Calculated properties

With DFT-HSE06, we obtain for a (111)-oriented Mg$_{2}$RuH$_{6}$ surface (Fm$\bar{3}$m, No. 225) (slab thickness = 15.2 Å) an electron affinity of 1.67 eV.

Calculations on a (010)-oriented MgZn$_{2}$SSe$_{2}$ surface (Imm2, No. 44) (slab thickness = 10.0 Å) with DFT-HSE06 yield an electron affinity of 3.41 eV.

With DFT-r2SCAN, we obtain for the (110) surface of HgSb2 (I41/amd) (8.2 Å film) an electron affinity of 3.78 eV.

Calculations on a (010)-oriented PbCdOCl$_{2}$ surface (P2$_{1}$/c, No. 14) (slab thickness = 12.1 Å) with TASK yield an electron affinity of 2.58 eV.

With DFT-HSE06, we obtain for the (010) surface of Bi2InS4Cl (C2/m) (9.7 Å film) an electron affinity of 3.85 eV.

Calculations on the (001) surface of PdNi4S8 (F-43m) (4.7 Å film) with r2SCAN+rVV10 yield an electron affinity of 5.43 eV.

With r2SCAN+D3(BJ), we obtain for an ultrathin sheet of ordered HfS$_{1.5}$Se$_{0.5}$ (P$\bar{3}$m1, No. 164) (2-layer slab) an electron affinity of 5.19 eV.

With DFT-HSE06, we obtain for a (11$\bar{2}$0)-oriented ScInS$_{2}$ surface (R$\bar{3}$m, No. 166) (slab thickness = 5.5 Å) an electron affinity of 3.33 eV.

Calculations on the (001) surface of BeP2 (P21/c) (3.4 Å film) with HSEsol yield an electron affinity of 4.43 eV.

Calculations on an ultrathin sheet of ZrSn$_{2}$SSe$_{5}$ (Cm, No. 8) (1-layer) with HSE12s yield an electron affinity of 5.45 eV.

Calculations on a (010)-oriented Rb$_{4}$IrO$_{4}$ surface (C2/m, No. 12) (slab thickness = 6.5 Å) with DFT-HSE06 (remark: doubtful: two programs disagree under PBEsol) yield an electron affinity of 0.64 eV.

With DFT-HSE06, we obtain for the (100) face of orthorhombic Ga2MnWO8 (Cmmm, No. 65) (t_film = 9.5 Å) an electron affinity of 6.75 eV.

With DFT-HSE06, we obtain for a (110)-oriented BaGeAs$_{2}$ surface (I$\bar{4}$2d, No. 122) (slab thickness = 15.8 Å) an electron affinity of 2.88 eV.

Calculations on a (100)-oriented SrZnAsF surface (P4/nmm, No. 129) (slab thickness = 6.1 Å) with DFT-r2SCAN yield an electron affinity of 2.77 eV.

With HISS, we obtain for an ultrathin sheet of ZrTi$_{2}$Sn$_{2}$Se$_{10}$ (C2/m, No. 12) (2-layer slab) an electron affinity of 5.30 eV.

Calculations on the (10-10) surface of NaSrBi (P-62m) (21.6 Å film) with DFT-r2SCAN yield an electron affinity of 2.41 eV.